Simulation summary

Co2As2O5 in P-1, triclinic by r²SCAN+U → density 4.76 g/cm³
BiLa4Se3 in Pmmm, orthorhombic by r2SCAN → density 6.78 g/cm³, energy above competing phases 35 meV/atom, cohesive energy 5.18 eV/atom, states at Fermi level 0.58 per eV per atom